1. a single Nb adatom at an A step (with a square microfacet) of Pt(111): GGA-PBEsol (remark: the same calculation in r2SCAN+rVV10 missed its lab check on metal adatoms; the adatom is metastable, as it's lower once it enters or rearranges the surface) E_ads(step foot) relative to the gas-phase atom (negative = exothermic) -9.144 eV
2. H interstitial in amorphous In-Hf-O (In:Hf = 5:1), 155-atom sample no. 2: DD-PBE0 + transition-state theory with r2SCAN prefactors (remark: a learned potential made the glass; the activation energy is too high, to judge by measurements on In-Ga-Zn oxides) defect diffusivity at 100 °C in charge state +1, as log10(D in cm²/s) -16.6, defect diffusivity at 200 °C in charge state +1, as log10(D in cm²/s) -13.4, defect diffusivity at 300 °C in charge state +1, as log10(D in cm²/s) -11.3, defect diffusivity at 400 °C in charge state +1, as log10(D in cm²/s) -9.9
3. amorphous In-Ga-Zn oxide (In:Ga:Zn = 2:3:1), O atom (bonded to 2 In, 1 Ga and 1 Zn; 3.38 Å from the defect) at interstitial H (charge +1; as a hydroxyl; nearest metals Ga at 2.6 Å, Zn at 2.6 Å, In at 2.7 Å, In at 2.7 Å and In at 2.7 Å): r²SCAN (remark: not checked against measurements; a learned potential made the glass; the structure isn't a minimum in HSE06; includes a lasting rearrangement of the glass; without the cell's charged background, about 0.2 eV higher per unit of positive charge; with the core hole its sign may differ) O 1s binding energy shift without final-state effects, relative to the O average in the defect-free film -0.48 eV, initial-state ΔBE(O 1s) vs. the same atom without the defect -0.38 eV
4. lone Pt adatom at a step of Rh(100) whose edge runs along a close-packed row: transition-state theory on PBEsol (remark: the same calculation in r2SCAN+rVV10 missed its lab check on barriers) jump rate per path over the step edge to the lower terrace at 25 °C 1.8e-10 s⁻¹, jump rate per path over the step edge to the lower terrace at 100 °C 5e-06 s⁻¹, jump rate per path over the step edge to the lower terrace at 250 °C 0.58 s⁻¹, jump rate per path over the step edge to the lower terrace at 400 °C 370 s⁻¹
5. bare W(110), band of the bend of CH bonded to two C and W (the lower in wavenumber of 2 such; 2 modes per cell) at the reacting site after the step RuCp2 → Ru(C5H5)* + C5H5*, 1.1 nm² cell: rev-vdW-DF2 (remark: such values missed their lab check in r2SCAN+rVV10; the product may have lower forms) harmonic band position averaged over modes with intensities as weights 690 cm^-1
6. gallium nitride, Ga-site Ag, charge +1, spin 3/2, about C3v symmetry, nucleus: Ga with 4 N at 1.94 to 1.95 Å, 6.1 Å from the atom with the most spin, mean of 6 alike: PBEsol on HSE06 geometries ⁶⁹Ga quadrupolar coupling constant CQ 1.43 MHz, atomic spin population (Voronoi partitioning) 0.001 electrons
7. abstraction CoH(PF3)4(g) + OH(g) → Co(PF3)4(g) + H2O(g): ωB97M-V//ωB97X-D3(BJ) (remark: this method missed its lab check on transition metals' reaction enthalpies) enthalpy change of the reaction at 298 K -208.8 kJ mol⁻¹, Gibbs free energy change for the reaction at 100 °C and 1 bar -218.9 kJ mol⁻¹, Gibbs free energy change for the reaction at 200 °C and 1 bar -221.2 kJ mol⁻¹, Gibbs free energy change for the reaction at 300 °C and 1 bar -223.4 kJ mol⁻¹, Gibbs free energy change for the reaction at 400 °C and 1 bar -225.4 kJ mol⁻¹
8. oxalic-acid wet-etch step cleaving the Ti-O bond of Ti(OH)3-OTi(OH)3, a cluster representing TiO2, in water, 3 further explicit waters, etchant at 1 mol/L, a path on which the metal first binds the new group: PBE0-D3(BJ)/SMD//B3LYP-D4 (remark: this method missed its lab check; the change with temperature is unreliable; the metal has fewer neighbors than in many solids, so may react far more easily than its film; the metal may hold too few waters; ωB97M-V's barriers on metals are below measured ones; forms with a further bridge, which can be much lower, were left out) log10 of the pseudo-first-order Eyring rate constant per bond in s⁻¹ at 80 °C and 1 mol/L etchant 4.4
9. the reaction AlI* → Al* + I* on Al-terminated NiAl(100): optB88-vdW//rev-vdW-DF2 (remark: the same calculation in rev-vdW-DF2 missed its lab check) forward activation barrier from the adsorbed reactant 0.28 eV, apparent activation barrier, referenced to the gas-phase reactant -2.47 eV
10. gaseous PtCpMe3⁻, doublet, rearranged, anion of: (cyclopentadienyl)trimethylplatinum: ωB97X-D3(BJ) minimum internuclear distance r_min(Pt–C) 2.062 angstrom
11. tetragonal strontium titanate [I4/mcm, No. 140], Ti-site Ru, charge +2, spin 1, about C1 symmetry, nucleus: Sr with 12 O at 2.65 to 2.86 Å, 3.4 Å from the atom with the most spin: PBEsol on HSE06 geometries (remark: some of the distortion may be the host's own) ⁸⁷Sr quadrupole coupling e²Qq/h 10.2 MHz, atomic spin population (Voronoi partitioning) 0.004 electrons
12. diffusion of H toward the bulk at the Si/Ti-terminated TiSi(210) surface, axes b < c < a, the most weakly bound atom of an adsorbed layer of 10.3 H atoms/nm² (10 per cell), with the others left on the surface, from its most stable site up to 2.15 Å deep to that 2.15 to 4.3 Å deep, no tunneling: r2SCAN+rVV10 + harmonic transition-state theory on rescaled rev-vdW-DF2 geometries and vibrations (remark: not checked against measurements; the saddle leads to a state with another adatom moved) log₁₀(k/s⁻¹) at 200 °C 3.2, log₁₀(k/s⁻¹) at 300 °C 5.0, log₁₀(k/s⁻¹) at 400 °C 6.2
13. metathesis reaction Ni(CH2CHCH2)2 + SiCl(CH3)3 → Ni(CH2CHCH2)Cl + Si(CH2CHCH2)(CH3)3 in the gas phase: PBE0-D3(BJ)//ωB97X-D3(BJ) (remark: not checked against measurements) enthalpic barrier at 298 K from infinitely separated reactants along the singlet reaction path 111.5 kJ mol⁻¹
14. anatase titanium dioxide [I41/amd, No. 141], Ti-site Co, charge -1, spin 2, about Cs symmetry, nucleus: Co with 6 O at 1.88 to 2.09 Å, part of the defect and with the most spin: DD-PBE0 on HSE06 geometries atomic spin population (Voronoi partitioning) 3.127 electrons
15. cubic copper [Fm-3m, No. 225], atomic P_ads on the (100) face, unreconstructed, with the step along [011], on the vicinal (9 -1 1) surface with terraces 11.4 Å wide, one P per 7.6 Å of step, with P at the step, bonded to 2 Cu of the step's edge and 2 Cu of the terrace: GGA-PBEsol (remark: not checked against measurements) energy relative to the most stable terrace site 0.01 eV
16. polar α-In2Se3-type monolayer Ga2Se3 carrying a GaSe-type InS monolayer on top, 1×1 on 1×1 cells, the polar layer strained to fit, as the polar layer's dipole switches from away from GaSe-type InS to toward it: rev-vdW-DF2 (remark: not checked against measurements; sensitive to the choice of valence shells) ΔE per unit area 0.87 meV/Å²
17. monoclinic (P21/c) Hf0.5Zr0.5O2 with S on 6.25% of the anion sites, stress-free, one quasi-random Hf16Zr16O60S4 cell: r²SCAN (remark: not checked against measurements) E − E_Pca2_1 -68.7 meV per formula unit
18. cubic aluminum antimonide [F-43m, No. 216], primary knock-on antimony atom, bonded to 4 Al, 144-atom cell at 0 K, kicked along [-0.2 -1 -0.57], 29° from pointing at a bonded neighbour, on a line that passes 1.3 Å from the Al atom 2.3 Å ahead, one trajectory after a recoil of 17.2 eV: RPBE on r2SCAN geometries (remark: not checked against measurements) trajectory maximum of E_pot − E_pot(perfect crystal) 12.64 eV
19. orthorhombic molybdenum mononitride [Pnma, No. 62], interstitial C diffusion, at rest C takes a site of N and pushes that atom out, at the highest saddle for diffusion within the (100) plane, C next to 2 N: r²SCAN (remark: rough, from a coarse k-mesh) relaxation volume ΔV_rel 10.3 Å3
20. Ru(0001), with a quarter layer of O in hcp hollows (2×2), band of the C-C stretch of CH bonded to two C and Pt (mixed with the bend of CH bonded to two C and Pt; the 3rd highest in wavenumber of 4 such; one mode per cell) at the reacting site after the step Pt(MeCp)Me3 → C9H15Pt* + H* (Pt(MeCp)Me3 dissociates at a C-H bond of the ring's methyl), 1.0 nm² cell: rev-vdW-DF2 (remark: not checked against measurements; the product may have lower forms) infrared intensity per cell for polarization perpendicular to the surface 0.0 km/mol
21. silicon-rich amorphous SiN:H containing 13 at.% hydrogen (modeled as Si52N56H16), one HF molecule, at one cell's lowest site, centred 1.1 Å from the nearest atom of the undisturbed glass, closest contact H to N 1.57 Å: r2SCAN on r2SCAN+rVV10 geometries (remark: not checked against measurements; the glass is a bond-switching model; for the intact gas, which may also react with the glass) binding energy of the dissolved species in the host (free gas as zero, negative if bound) -0.49 eV
22. amorphous In-Ga-Zn-O (In:Ga:Zn = 1:3:6), Zn atom (bonded to 4 O; 3.21 Å from the defect) at an O vacancy (charge +2; the missing O was bonded to 1 Ga and 3 Zn; nearest metals Zn at 2.0 Å, Zn at 2.1 Å, Zn at 2.1 Å, Ga at 2.5 Å and Zn at 3.2 Å): LAK on r2SCAN geometries (remark: such values missed their lab check; a learned potential made the glass) ⁶⁷Zn quadrupolar coupling constant C_Q 19.8 MHz
23. alpha-alumina, Ga–vacancy complex (Ga_Al–V_Al), charge -1, spin 1, about C1 symmetry, nucleus: Ga with 6 O at 1.81 to 2.19 Å, part of the defect, 6.56 Å from the atom with the most spin: HSE (remark: the isotropic part lacks core polarization) isotropic hyperfine parameter a(⁶⁹Ga) -1.38 MHz, axial hyperfine coupling constant b of ⁶⁹Ga (with A∥ = a + 2b) 0.15 MHz
24. (101) surface of α-cristobalite SiO2 with 4.9 Q³ silanols/nm², band of the rock of CH3 bonded to C (mixed with the C-C stretch of CH3 bonded to C; symmetric N-C stretch of CH2 bonded to C and N; the 3rd highest in wavenumber of 7 such; one mode per cell) at the reacting site after the step O-H* + Hf(NEt2)4 → O-Hf(NEt2)3* + HNEt2, 1.6 nm² cell: rev-vdW-DF2 (remark: such values missed their lab check in r2SCAN+rVV10; the product may have lower forms) harmonic frequency 867 cm^-1